When RbCo2Se3 in Cmcm, #63 is calculated with r2SCAN, the one-dimensional r.m.s. amplitude of vibration of rubidium atoms at 298 K is 0.190 angstrom, the one-dimensional r.m.s. amplitude of vibration of cobalt atoms at 298 K is 0.132 angstrom and the one-dimensional r.m.s. amplitude of vibration of selenium atoms at 298 K is 0.154 angstrom. When Mg2NiO3 in P-3m1 is calculated with r2SCAN+U, the one-dimensional r.m.s. amplitude of vibration of magnesium atoms at 298 K is 0.063 angstrom, the one-dimensional r.m.s. amplitude of vibration of nickel atoms at 298 K is 0.058 angstrom and the one-dimensional r.m.s. amplitude of vibration of oxygen atoms at 298 K is 0.064 angstrom. We ran r2SCAN on SrMgGe in P4/nmm, #129 and found that its one-dimensional r.m.s. amplitude of vibration of strontium atoms at 298 K is 0.105 angstrom, its one-dimensional r.m.s. amplitude of vibration of magnesium atoms at 298 K is 0.099 angstrom and its one-dimensional r.m.s. amplitude of vibration of germanium atoms at 298 K is 0.093 angstrom. When Ba2SrCaO4 in P2/m, #10 is calculated with r2SCAN, the one-dimensional r.m.s. amplitude of vibration of barium atoms at 298 K is 0.090 angstrom, the one-dimensional r.m.s. amplitude of vibration of strontium atoms at 298 K is 0.081 angstrom, the one-dimensional r.m.s. amplitude of vibration of calcium atoms at 298 K is 0.100 angstrom and the one-dimensional r.m.s. amplitude of vibration of oxygen atoms at 298 K is 0.104 angstrom. When In2SnO5 in Pnma, #62 is calculated with r2SCAN, the one-dimensional r.m.s. amplitude of vibration of indium atoms at 298 K is 0.075 angstrom, the one-dimensional r.m.s. amplitude of vibration of tin atoms at 298 K is 0.060 angstrom and the one-dimensional r.m.s. amplitude of vibration of oxygen atoms at 298 K is 0.093 angstrom. When CNAS (Ca3Al3NbSi2O14) is calculated with r2SCAN, the one-dimensional r.m.s. amplitude of vibration of calcium atoms at 298 K is 0.097 angstrom, the one-dimensional r.m.s. amplitude of vibration of aluminum atoms at 298 K is 0.074 angstrom, the one-dimensional r.m.s. amplitude of vibration of niobium atoms at 298 K is 0.067 angstrom, the one-dimensional r.m.s. amplitude of vibration of silicon atoms at 298 K is 0.072 angstrom and the one-dimensional r.m.s. amplitude of vibration of oxygen atoms at 298 K is 0.093 angstrom. We ran r2SCAN on Ca5SnS6 in C2/m and found that its one-dimensional r.m.s. amplitude of vibration of calcium atoms at 298 K is 0.094 angstrom, its one-dimensional r.m.s. amplitude of vibration of tin atoms at 298 K is 0.107 angstrom and its one-dimensional r.m.s. amplitude of vibration of sulfur atoms at 298 K is 0.094 angstrom. We ran r2SCAN on Ca2V2O7(O2) in C2/c, #15 and found that its one-dimensional r.m.s. amplitude of vibration of calcium atoms at 298 K is 0.110 angstrom, its one-dimensional r.m.s. amplitude of vibration of vanadium atoms at 298 K is 0.096 angstrom and its one-dimensional r.m.s. amplitude of vibration of oxygen atoms at 298 K is 0.178 angstrom.